First-principles data

Within HSE06-D3(BJ)//r2SCAN+rVV10, the reaction O-SiH3* + glycol → O-SiH2(OCH2CH2OH)* + H2 (co-reactant's ligand exchange; following O-H* + SiH3(NiPr2) → O-SiH3* + HNiPr2; the grafted Si is bonded to one O of the surface) on hydroxylated α-cristobalite SiO₂(101) (single silanols, 4.9 OH/nm²) (1.63 nm² surface cell) (remark: r2SCAN+rVV10 missed its lab check on barriers; a higher saddle may lie on the way) is found to have an activation energy from the adsorbed state of 1.51 eV, a ΔETS (vs. separated reactants) of 0.53 eV and an activation barrier for the reverse reaction, starting from the adsorbed products of 1.98 eV.